First-principles data

When BaMnSn2F8 (P-1) is calculated with HSE06, the sizes of the largest moments within atomic spheres (Mn) is 4.21 μB. When AmMnO<sub>3</sub> (#62) is calculated with HSE06, the sizes of the largest moments within atomic spheres (Am) is 5.42 μB and the sizes of the largest moments within atomic spheres (Mn) is 3.32 μB. When FeO<sub>6</sub>PaRa<sub>2</sub> (#225) is calculated with HSE06, the sizes of the largest moments within atomic spheres (Fe) is 4.09 μB. When BaO<sub>18</sub>V<sub>13</sub> (#1) is calculated with HSE06, the sizes of the largest moments within atomic spheres (V) is 2.02 μB.